{"formula": "CsKO", "sg": "F-43m", "case": "+0.8% biaxial strain in the (111) plane", "xc": "LDA", "volume [Å³/atom]": 23.9}
{"formula": "RuCo2NiSi8", "sg": "P2/m, no. 10", "xc": "GGA-PBE", "lowest zone-center optical phonon frequency (negative if imaginary) [cm⁻¹]": 64.14}